Computed values

Wulff shape of monoclinic (P21/c) HfO2, with water at a chemical potential of -1.0 eV from a free molecule's energy at 0 K, built from the faces (-101), (-111), (001), (010), (011), (100), (101), (110), (111) by r2SCAN+rVV10 (remark: not checked against measurements) => area share of the (-111) faces 20 %, area share of the (111) faces 12 %, area share of the (001) faces 8 %, area share of the (100) faces 8 %, area share of the (010) faces 9 %, area share of the (-101) faces 6 %